DFT results

| crystal | space group | system | theory | result |
|---|---|---|---|---|
| WMo2S5Te | Cm | sheet, 2 layers | r2SCAN+D3(BJ) | directionally averaged hole effective mass (harmonic mean) 1.564 mₑ |
| Mo3Ni | Pm-3n | neutral Ni vacancy, 32-atom cell | OFR2 | N(E) within ~0.4 eV of EF 1.084 states/eV per atom |